Relaxed structures from a DFT study of Ge on In's site at the In core of the 90° Shockley partial in InP (F-43m)

They can include metastable forms and reference structures, such as a clean host or a free molecule. Learned potentials proposed many of the starting structures, and made any amorphous part.

The defect in the dipole's cell (GeIn287P288, charge -1), relaxed in r2SCAN:
576
Lattice="20.4103 -20.5032 0.021 22.9027 20.5032 -0.0398 0 0 16.707" pbc="T T T"
In 23.619 -16.656 0.013
P 16.28 -14.093 0.013
In 18.696 -13.237 0.011
P 11.416 -10.67 0.023
P 18.672 -10.671 0.007
In 21.088 -9.825 0.004
P 21.135 -7.264 0.003
P 28.3 -7.272 -0.002
In 8.948 -6.375 0.014
In 23.546 -6.402 -0.001
In 30.702 -6.437 0.014
P 30.767 -3.882 -0.004
P 37.688 -3.921 -0.006
P 8.842 -3.815 0.012
P 16.48 -3.832 0
P 23.688 -3.842 -0.004
In 3.965 -2.981 0.011
In 18.933 -2.992 0
P 19.361 -0.456 -0.006
In 1.127 0.431 0.015
In 8.237 0.418 0.038
P 36.88 2.934 -0.002
P 15.007 2.96 0.011
P 22.076 2.99 -0.009
In 39.288 3.845 -0.02
In 17.391 3.867 0.005
In 24.501 3.863 -0.014
P 17.422 6.409 0.006
P 24.602 6.419 -0.008
P 31.884 6.355 0.032
In 34.307 7.243 -0.005
In 19.822 7.267 -0.005
In 27.028 7.262 -0.003
P 12.655 9.786 -0.017
P 19.834 9.819 0
P 27.055 9.826 -0.008
In 15.047 10.631 0.024
In 22.232 10.686 -0.011
In 29.475 10.682 0.004
P 22.182 13.243 -0.015
P 29.439 13.247 -0.015
In 17.389 14.039 -0.009
In 24.585 14.101 -0.02
P 24.46 16.657 -0.033
In 19.633 17.499 -0.028
P 3.553 -0.442 0.075
In 31.88 3.768 0.093
P 15.007 13.172 0.07
In 33.164 -3.059 0.236
Ge 14.562 0.641 0.232
P 33.913 -0.621 0.845
In 12.037 0.6 1.466
P 35.995 -0.603 1.795
P 12.739 -3.727 1.917
In 12.668 -6.313 2.026
In 15.24 -2.894 2.026
P 30.025 -0.495 1.995
P 15.833 -0.34 1.988
In 25.377 0.44 1.998
P 11.451 3.037 1.99
In 6.76 3.9 2.035
In 9.066 7.285 2.029
P 17.627 -17.509 2.1
In 20.032 -16.648 2.102
P 19.913 -14.09 2.097
P 27.086 -14.059 2.067
In 15.027 -13.272 2.103
In 22.318 -13.24 2.093
P 15.036 -10.686 2.095
P 22.285 -10.682 2.09
P 29.453 -10.681 2.075
In 31.865 -9.897 2.086
In 10.214 -9.769 2.115
In 17.459 -9.822 2.098
In 24.685 -9.82 2.088
P 31.851 -7.365 2.084
P 24.719 -7.267 2.087
P 10.227 -7.178 2.102
P 17.513 -7.249 2.101
In 19.944 -6.407 2.093
In 27.122 -6.421 2.083
P 27.222 -3.866 2.074
P 5.225 -3.816 2.11
P 20.095 -3.846 2.1
In 36.52 -3.105 2.1
In 22.523 -2.971 2.081
In 29.622 -3.032 2.082
In 7.644 -2.918 2.141
P 22.927 -0.43 2.066
In 4.803 0.433 2.132
In 40.857 0.442 2.058
In 18.265 0.456 2.078
P 4.402 2.979 2.074
P 18.521 2.997 2.098
P 25.71 2.988 2.063
In 35.547 3.705 2.09
In 28.174 3.814 2.068
In 13.813 3.926 2.068
In 20.922 3.865 2.086
P 35.509 6.313 2.071
P 21.007 6.417 2.085
P 28.245 6.387 2.079
P 13.856 6.453 2.07
In 30.682 7.234 2.124
In 16.256 7.267 2.096
In 23.413 7.283 2.082
P 16.248 9.805 2.108
P 23.438 9.84 2.081
P 30.705 9.821 2.093
In 18.638 10.668 2.089
In 25.851 10.698 2.08
P 18.585 13.216 2.088
P 25.813 13.259 2.072
In 20.971 14.089 2.074
In 28.228 14.126 2.078
P 20.841 16.641 2.059
In 23.225 17.511 2.053
P 22.858 20.059 2.053
In 34.232 -6.526 2.203
P 7.264 -0.375 2.241
P 33.038 2.87 2.228
P 34.171 -3.998 2.353
In 32.363 0.381 2.614
P 12.361 -0.435 3.82
In 28.831 0.415 4.044
In 37.133 0.415 3.991
P 13.857 -7.178 4.15
In 11.635 -2.906 4.078
P 26.433 -0.441 4.136
P 39.615 -0.44 4.095
P 14.945 2.995 4.145
P 7.891 3.102 4.14
In 39.287 3.836 4.143
In 10.281 3.93 4.117
P 10.269 6.468 4.109
P 24.442 16.65 4.145
In 19.647 17.527 4.142
P 21.233 -17.516 4.188
In 23.63 -16.658 4.186
P 16.28 -14.102 4.185
P 23.51 -14.103 4.182
In 18.695 -13.242 4.184
In 25.902 -13.247 4.173
P 11.421 -10.679 4.195
P 18.675 -10.678 4.182
P 25.856 -10.697 4.175
In 28.254 -9.869 4.168
In 13.833 -9.77 4.173
In 21.09 -9.829 4.179
P 21.137 -7.269 4.178
P 28.252 -7.331 4.172
In 30.666 -6.585 4.178
In 23.544 -6.402 4.173
In 16.297 -6.335 4.167
In 9.028 -6.242 4.194
P 30.645 -4.067 4.152
P 37.708 -3.898 4.198
P 16.405 -3.751 4.163
P 23.681 -3.847 4.17
P 9.065 -3.631 4.198
In 3.939 -2.988 4.187
In 18.89 -2.964 4.175
In 26.092 -2.987 4.162
P 3.555 -0.443 4.174
P 19.306 -0.427 4.215
In 1.145 0.435 4.159
In 14.726 0.44 4.188
In 21.755 0.439 4.167
P 29.359 2.941 4.18
P 22.087 2.986 4.169
P 36.86 2.966 4.163
In 17.336 3.852 4.182
In 24.513 3.854 4.155
P 31.88 6.348 4.233
P 17.418 6.402 4.184
P 24.617 6.418 4.163
In 34.311 7.23 4.163
In 12.666 7.276 4.164
In 19.816 7.261 4.176
In 27.041 7.277 4.162
P 12.65 9.813 4.166
P 19.832 9.813 4.175
P 27.081 9.849 4.163
In 15.055 10.62 4.204
In 22.228 10.683 4.17
In 29.504 10.73 4.172
P 15.028 13.152 4.247
P 22.176 13.238 4.163
P 29.509 13.314 4.159
In 17.392 14.056 4.182
In 24.578 14.095 4.158
In 31.864 3.76 4.313
In 32.942 -3.112 4.431
In 8.36 0.583 4.378
P 32.256 -0.641 5.076
In 10.854 0.587 5.618
P 30.179 -0.635 5.952
P 36.147 -0.486 6.145
P 17.513 -7.228 6.248
In 29.588 -3.124 6.228
In 40.849 0.433 6.174
In 25.333 0.455 6.245
P 11.451 3.026 6.174
In 28.139 3.849 6.242
In 13.83 3.87 6.249
P 13.845 6.419 6.244
In 9.075 7.272 6.215
P 25.805 13.243 6.244
In 28.218 14.104 6.241
P 20.843 16.654 6.234
In 23.229 17.525 6.235
P 22.883 20.075 6.213
P 17.61 -17.515 6.274
In 20.02 -16.657 6.276
P 19.904 -14.095 6.276
P 27.09 -14.066 6.272
In 15.069 -13.226 6.273
In 22.311 -13.247 6.271
P 15.051 -10.652 6.258
P 22.277 -10.687 6.271
P 29.458 -10.687 6.255
In 31.863 -9.879 6.281
In 10.217 -9.772 6.282
In 17.47 -9.797 6.262
In 24.677 -9.827 6.261
P 24.706 -7.275 6.265
P 31.851 -7.344 6.288
P 10.229 -7.18 6.278
In 34.241 -6.517 6.35
In 19.945 -6.399 6.261
In 27.111 -6.448 6.263
In 12.665 -6.302 6.262
P 27.189 -3.898 6.262
P 5.204 -3.845 6.264
P 20.088 -3.841 6.255
P 12.735 -3.711 6.264
In 22.517 -2.975 6.257
In 36.504 -3.028 6.268
In 7.612 -2.923 6.266
In 15.236 -2.907 6.301
P 7.001 -0.432 6.311
P 22.914 -0.434 6.254
In 4.63 0.427 6.3
In 18.115 0.44 6.315
P 4.391 2.985 6.259
P 18.494 2.981 6.267
P 25.69 2.999 6.254
In 20.903 3.847 6.254
In 35.637 3.835 6.28
In 6.762 3.889 6.255
P 21.006 6.405 6.26
P 28.234 6.413 6.258
P 35.556 6.402 6.257
In 16.239 7.257 6.275
In 23.413 7.269 6.251
In 30.67 7.26 6.299
P 16.247 9.799 6.292
P 23.437 9.828 6.255
P 30.701 9.839 6.267
In 18.639 10.66 6.263
In 25.849 10.682 6.251
P 18.594 13.207 6.261
In 20.974 14.099 6.251
P 34.188 -3.983 6.444
P 15.655 -0.37 6.407
P 33.218 2.932 6.408
In 33.823 0.435 6.791
P 10.588 -0.438 8.001
In 29.1 0.423 8.17
In 37.355 0.393 8.202
In 25.899 -13.201 8.346
P 25.877 -10.654 8.349
In 28.283 -9.824 8.342
P 13.889 -7.226 8.327
P 37.691 -3.92 8.347
In 26.089 -2.96 8.341
In 11.263 -2.908 8.258
P 26.596 -0.434 8.268
P 39.757 -0.447 8.3
In 21.754 0.443 8.335
P 7.94 2.981 8.321
P 22.074 2.99 8.347
P 29.39 2.969 8.308
P 15.016 3.106 8.349
In 39.291 3.849 8.333
In 10.298 3.891 8.271
In 24.497 3.863 8.341
P 10.264 6.436 8.297
P 24.603 6.419 8.347
In 34.306 7.246 8.348
In 12.661 7.255 8.332
In 19.841 7.291 8.349
P 12.654 9.791 8.338
P 27.055 9.826 8.346
In 22.243 10.697 8.343
P 29.439 13.247 8.338
P 22.187 13.251 8.339
In 17.391 14.04 8.345
In 24.59 14.106 8.334
P 24.462 16.661 8.321
In 19.636 17.501 8.326
P 21.226 -17.516 8.365
In 23.619 -16.654 8.364
P 16.281 -14.089 8.366
P 23.516 -14.095 8.358
In 18.695 -13.227 8.364
P 11.415 -10.668 8.377
P 18.666 -10.659 8.36
In 13.838 -9.801 8.353
In 21.084 -9.818 8.358
P 21.126 -7.255 8.358
P 28.304 -7.274 8.35
In 8.949 -6.371 8.369
In 16.325 -6.385 8.353
In 23.539 -6.397 8.353
In 30.707 -6.441 8.369
P 30.773 -3.884 8.35
P 8.85 -3.814 8.367
P 16.468 -3.827 8.353
P 23.677 -3.837 8.351
In 3.968 -2.979 8.364
In 18.917 -2.984 8.355
P 3.554 -0.44 8.426
P 19.345 -0.449 8.353
In 1.129 0.432 8.37
In 8.2 0.408 8.379
P 36.882 2.936 8.352
In 31.877 3.768 8.446
In 17.389 3.912 8.357
P 17.449 6.45 8.359
P 31.883 6.356 8.385
In 27.028 7.262 8.351
P 19.845 9.839 8.354
In 15.048 10.635 8.379
In 29.475 10.682 8.358
P 15.009 13.176 8.425
In 33.171 -3.065 8.592
In 14.553 0.598 8.564
P 33.919 -0.62 9.201
In 12.057 0.589 9.801
P 35.997 -0.608 10.134
P 12.744 -3.72 10.279
P 30.022 -0.496 10.34
P 19.913 -14.087 10.448
P 27.09 -14.06 10.42
In 22.319 -13.239 10.445
P 15.035 -10.683 10.448
P 22.285 -10.681 10.441
P 29.456 -10.684 10.428
In 31.869 -9.905 10.447
In 24.686 -9.82 10.44
P 31.852 -7.37 10.442
P 24.718 -7.266 10.436
In 27.121 -6.422 10.433
In 12.665 -6.302 10.382
P 27.22 -3.867 10.423
In 22.51 -2.967 10.438
In 29.62 -3.033 10.431
In 15.262 -2.92 10.425
P 22.909 -0.426 10.428
In 25.361 0.441 10.353
In 40.859 0.444 10.414
P 4.398 2.979 10.427
P 11.43 3.03 10.362
P 18.513 2.984 10.442
P 25.706 2.987 10.418
In 35.545 3.707 10.441
In 28.171 3.814 10.422
In 6.757 3.898 10.383
In 13.787 3.942 10.405
In 20.908 3.859 10.44
P 35.509 6.315 10.423
P 21.01 6.414 10.439
P 28.244 6.388 10.433
P 13.848 6.471 10.439
In 9.072 7.281 10.379
In 16.251 7.271 10.445
In 23.413 7.281 10.437
P 23.44 9.84 10.435
P 30.705 9.82 10.447
In 18.639 10.672 10.443
In 25.851 10.697 10.434
P 18.586 13.22 10.443
P 25.814 13.259 10.426
In 20.972 14.091 10.428
In 28.228 14.125 10.431
P 20.841 16.644 10.413
In 23.226 17.514 10.406
P 22.861 20.061 10.41
P 17.628 -17.507 10.454
In 20.034 -16.645 10.455
In 15.027 -13.269 10.455
In 10.213 -9.768 10.469
In 17.455 -9.809 10.455
P 10.228 -7.178 10.456
P 17.502 -7.234 10.465
In 19.934 -6.399 10.451
P 5.225 -3.817 10.463
P 20.079 -3.836 10.461
In 36.519 -3.112 10.452
In 7.645 -2.919 10.493
P 15.893 -0.433 10.521
In 4.796 0.434 10.488
In 18.266 0.431 10.47
In 30.681 7.234 10.478
P 16.249 9.81 10.463
In 34.232 -6.529 10.559
P 7.252 -0.378 10.597
P 33.036 2.87 10.58
P 34.171 -4 10.712
In 32.359 0.381 10.965
P 12.321 -0.432 12.194
In 37.118 0.414 12.35
In 11.629 -2.896 12.437
P 39.603 -0.44 12.442
In 28.83 0.414 12.39
P 21.234 -17.516 12.542
In 23.631 -16.66 12.541
P 16.279 -14.103 12.537
P 23.51 -14.105 12.534
In 18.694 -13.243 12.535
In 25.903 -13.249 12.524
P 11.42 -10.681 12.548
P 18.675 -10.679 12.532
P 25.856 -10.699 12.526
In 28.254 -9.87 12.519
In 13.831 -9.771 12.527
In 21.089 -9.829 12.53
P 21.136 -7.27 12.528
P 28.251 -7.332 12.523
P 13.856 -7.181 12.504
In 30.665 -6.586 12.531
In 23.544 -6.403 12.523
In 9.026 -6.244 12.547
P 30.642 -4.069 12.503
P 23.68 -3.848 12.519
In 3.938 -2.987 12.539
In 18.88 -2.96 12.544
In 26.09 -2.988 12.511
P 3.562 -0.441 12.538
P 26.433 -0.442 12.484
In 1.149 0.434 12.519
In 21.757 0.438 12.547
P 29.359 2.94 12.531
P 14.932 2.977 12.483
P 22.084 2.986 12.523
P 36.857 2.966 12.513
P 7.88 3.103 12.495
In 17.321 3.842 12.515
In 39.286 3.835 12.496
In 10.267 3.941 12.454
In 24.51 3.854 12.51
P 17.414 6.394 12.532
P 24.616 6.417 12.519
P 10.263 6.477 12.472
In 34.31 7.228 12.517
In 12.667 7.265 12.538
In 19.811 7.258 12.524
In 27.04 7.277 12.517
P 12.651 9.804 12.534
P 19.83 9.81 12.527
P 27.08 9.848 12.518
In 22.227 10.681 12.523
In 29.503 10.728 12.526
P 22.176 13.237 12.517
P 29.507 13.312 12.512
In 17.391 14.054 12.537
In 24.577 14.095 12.511
P 24.441 16.65 12.499
In 19.643 17.527 12.495
In 16.295 -6.338 12.554
P 37.705 -3.899 12.554
P 16.398 -3.758 12.582
P 9.061 -3.635 12.552
P 19.311 -0.425 12.618
In 14.686 0.421 12.598
P 31.879 6.348 12.586
In 15.054 10.616 12.56
P 15.027 13.149 12.604
In 8.349 0.586 12.728
In 31.862 3.76 12.665
In 32.937 -3.112 12.788
P 32.249 -0.64 13.429
In 10.841 0.592 13.966
P 30.173 -0.638 14.302
P 36.136 -0.487 14.503
In 40.84 0.431 14.526
P 11.427 3.029 14.523
P 17.608 -17.517 14.627
In 20.02 -16.66 14.629
P 19.903 -14.099 14.627
P 27.086 -14.066 14.628
In 15.068 -13.23 14.626
In 22.311 -13.25 14.623
P 15.051 -10.657 14.611
P 22.277 -10.691 14.621
P 29.453 -10.681 14.611
In 31.859 -9.877 14.638
In 10.216 -9.775 14.635
In 17.474 -9.811 14.619
In 24.676 -9.83 14.612
P 24.706 -7.278 14.615
P 31.848 -7.342 14.643
P 10.227 -7.184 14.631
P 17.524 -7.246 14.613
In 27.11 -6.451 14.614
In 19.951 -6.406 14.617
In 12.664 -6.315 14.616
P 27.187 -3.9 14.611
P 5.201 -3.846 14.618
P 20.099 -3.849 14.609
P 12.722 -3.726 14.622
In 29.584 -3.127 14.58
In 22.527 -2.98 14.611
In 36.499 -3.028 14.623
In 7.607 -2.928 14.614
P 22.938 -0.441 14.615
In 25.351 0.454 14.601
P 4.39 2.982 14.617
P 18.487 2.984 14.61
P 25.692 2.999 14.606
In 13.819 3.812 14.591
In 20.903 3.847 14.606
In 28.141 3.848 14.595
In 35.634 3.831 14.634
In 6.759 3.889 14.611
P 13.851 6.369 14.616
P 20.999 6.404 14.612
P 28.235 6.412 14.612
P 35.556 6.399 14.609
In 16.235 7.242 14.622
In 9.067 7.28 14.57
In 23.408 7.268 14.605
P 16.244 9.785 14.646
P 23.434 9.827 14.608
P 30.7 9.837 14.621
In 18.635 10.652 14.616
In 25.847 10.681 14.605
P 18.591 13.2 14.616
P 25.803 13.241 14.597
In 20.971 14.095 14.604
In 28.216 14.103 14.593
P 20.84 16.651 14.587
In 23.226 17.523 14.588
P 22.876 20.074 14.566
In 34.239 -6.518 14.704
In 15.201 -2.888 14.705
P 7.023 -0.432 14.686
In 4.645 0.425 14.666
In 18.092 0.454 14.702
In 30.67 7.258 14.653
P 34.184 -3.984 14.799
P 33.215 2.932 14.759
P 15.572 -0.302 14.924
In 33.807 0.433 15.151
P 10.647 -0.438 16.356
In 29.115 0.423 16.527
In 11.255 -2.931 16.609
P 26.616 -0.436 16.621
In 37.347 0.388 16.563
In 10.294 3.907 16.613
P 21.226 -17.517 16.72
P 23.513 -14.097 16.713
In 25.894 -13.201 16.7
P 25.873 -10.654 16.703
In 13.841 -9.808 16.707
In 28.277 -9.821 16.697
P 13.892 -7.233 16.679
In 16.328 -6.395 16.707
In 26.099 -2.962 16.694
P 39.751 -0.449 16.653
In 21.771 0.442 16.685
P 7.945 2.986 16.679
P 29.394 2.969 16.66
P 10.26 6.446 16.654
In 12.661 7.25 16.679
